DFT results

Mg2Be4P3N (space group Cm) / GGA-PBE (remark: doubtful: it includes the strain energy of another functional's geometry) / mixing enthalpy with respect to P-3m1 MgBe2N2 and P-3m1 MgBe2P2 151.4 meV/atom